Computed values

compound	theory	remark	migration barrier of the pair of substitutional S and a vacancy on Ir sites (along [1-10]) [eV]	migration barrier of the pair of substitutional S and a vacancy on Ir sites (along [11-1]) [eV]	migration barrier of the S interstitial or interstitialcy (along [1-10]) [eV]	migration barrier of the S interstitial or interstitialcy (along [11-1]) [eV]
sulfur diffusing along a symmetric Σ3 (112)[1-10] tilt boundary in FCC iridium	r2SCAN meta-GGA	this method missed its lab check	1.75	1.74	0.52	3.03